Task: estimate the DFT (r2SCAN) result for ThHf4N6 (space group Cmcm).
Answer: mass density 12.27 g/cm3, ΔE vs. competing phases -13 meV per atom, atomization energy per atom 7.39 eV atom⁻¹ and total DOS at the Fermi energy 0.27 per eV per atom